crystal  space group  method  remark  result
Ge2S3Se  P3m1  r2SCAN+D3(BJ)  doubtful: the cell is unstable against strain in DFT  elastic tensor component C44 10.24 GPa; Poisson's ratio (Voigt–Reuss–Hill average) 0.236
Ga2Zn3O6  R3m  MACE-MPA-0 (machine-learned potential)  -  elastic tensor component C44 48.66 GPa